DFT results

According to r²SCAN+U, Sn2MnO6 [P4_2/mnm, No. 136] has a shear modulus of elasticity of 107 GPa and a modulus of elasticity of 275 GPa.

At the r²SCAN+rVV10 level, RhSr2Li [R3m, No. 160] shows a shear modulus of elasticity of 11 GPa and a modulus of elasticity of 28 GPa.

At the r2SCAN meta-GGA level, Y4N2Te2S [C2/m, No. 12] shows a shear modulus of elasticity of 36 GPa and a modulus of elasticity of 92 GPa.

According to DFT (PBEsol), GaIrTh [P-62m, No. 189] has a shear modulus of elasticity of 52 GPa and a modulus of elasticity of 139 GPa.

At the r2SCAN meta-GGA level, Al4RhBa [Pmma, No. 51] shows a shear modulus of elasticity of 40 GPa and a modulus of elasticity of 97 GPa.

According to r²SCAN+rVV10, InCuSeS [I2_12_12_1, No. 24] has a shear modulus of elasticity of 25 GPa and a modulus of elasticity of 66 GPa.

At the r2SCAN meta-GGA level, Fe4Zn [I4/m] shows a shear modulus of elasticity of 55 GPa and a modulus of elasticity of 148 GPa.

According to r2SCAN meta-GGA, AlInO3 [C2/m, No. 12] has a shear modulus of elasticity of 73 GPa and a modulus of elasticity of 190 GPa.

According to r2SCAN meta-GGA, NbO2 [P21/c] has a shear modulus of elasticity of 87 GPa and a modulus of elasticity of 232 GPa. When NbO2 (tetragonal, I41/a) is measured, the shear modulus is 97.19 GPa (296 K, Hill average from single-crystal constants, ultrasonic pulse).

According to r²SCAN+rVV10, CuY2Sb4 [C2/m, No. 12] has a shear modulus of elasticity of 33 GPa and a modulus of elasticity of 86 GPa.

At the r2SCAN meta-GGA level, hexagonal Tb(OH)3 [P63/m] shows a shear modulus of elasticity of 35 GPa and a modulus of elasticity of 92 GPa.

At the r²SCAN+rVV10 level, CrIrSb4C6O6F26 [P1] shows a shear modulus of elasticity of 6 GPa and a modulus of elasticity of 16 GPa.

According to r2SCAN meta-GGA, Ni6SiS2 [I-4m2, No. 119] has a shear modulus of elasticity of 67 GPa and a modulus of elasticity of 178 GPa.

According to r²SCAN+rVV10, Bi16MoMg7Ca16 [P1, No. 1] has a shear modulus of elasticity of 21 GPa and a modulus of elasticity of 52 GPa.

At the r2SCAN meta-GGA level, SnAl2Ga3La3O14 [P321, No. 150] shows a shear modulus of elasticity of 50 GPa and a modulus of elasticity of 135 GPa.

At the r2SCAN meta-GGA level, Ba4GaSbO8 [Cmmm] shows a shear modulus of elasticity of 49 GPa and a modulus of elasticity of 126 GPa.

At the r2SCAN meta-GGA level, CeIr2B [I41/amd] shows a shear modulus of elasticity of 48 GPa and a modulus of elasticity of 133 GPa.

According to r2SCAN meta-GGA, Ru3Al2Ge [P-3m1] has a shear modulus of elasticity of 121 GPa and a modulus of elasticity of 309 GPa.

At the r2SCAN meta-GGA level, Sc3Se [Cmcm, No. 63] shows a shear modulus of elasticity of 48 GPa and a modulus of elasticity of 119 GPa.

At the r2SCAN meta-GGA level, Ir2RbSb2 [I4/mmm, No. 139] shows a shear modulus of elasticity of 29 GPa and a modulus of elasticity of 73 GPa.

According to r2SCAN meta-GGA, ScLa3O6 [P2_1/c, No. 14] has a shear modulus of elasticity of 50 GPa and a modulus of elasticity of 135 GPa.

According to r2SCAN meta-GGA, SnZrSc [P4/nmm, No. 129] has a shear modulus of elasticity of 35 GPa and a modulus of elasticity of 93 GPa.

According to r2SCAN meta-GGA, AlZn3Sr4 [Pmm2, No. 25] has a shear modulus of elasticity of 13 GPa and a modulus of elasticity of 33 GPa.

At the r2SCAN meta-GGA level, α-yttrium dicarbide shows a shear modulus of elasticity of 47 GPa and a modulus of elasticity of 125 GPa.

At the r²SCAN+U level, CrRbF4 [C2/c, No. 15] shows a shear modulus of elasticity of 25 GPa and a modulus of elasticity of 63 GPa.

At the r2SCAN meta-GGA level, Tl2AcSr [Fm-3m, No. 225] shows a shear modulus of elasticity of 15 GPa and a modulus of elasticity of 41 GPa.

At the r2SCAN meta-GGA level, Sn5Te6 [R-3m, No. 166] shows a shear modulus of elasticity of 10 GPa and a modulus of elasticity of 28 GPa.

According to r²SCAN+rVV10, monoclinic gallium telluride has a shear modulus of elasticity of 15 GPa and a modulus of elasticity of 37 GPa.

According to r²SCAN+rVV10, GaNi4Y2Ge3 [P-4m2, No. 115] has a shear modulus of elasticity of 57 GPa and a modulus of elasticity of 149 GPa.

At the r²SCAN+rVV10 level, Ga15NiSi8Te8 [C2, No. 5] shows a shear modulus of elasticity of 30 GPa and a modulus of elasticity of 76 GPa.

At the r²SCAN+rVV10 level, L12 Zn3Nb [Pm-3m, No. 221] shows a shear modulus of elasticity of 84 GPa and a modulus of elasticity of 211 GPa.

At the r2SCAN meta-GGA level, Ru4Zn3O12 [Im-3, No. 204] shows a shear modulus of elasticity of 93 GPa and a modulus of elasticity of 246 GPa.